DFT results

r2SCAN+D3(BJ)-ATM run on RbO3Br (11-20) [R3m], thickness t = 12.3 Å finished: electron affinity χ = 2.34 eV
vdW-DF run on PtMo3Te2Se6 [Pm] finished: density of states N(E) averaged over approximately EF ± 0.4 eV = 0.321 states/eV per atom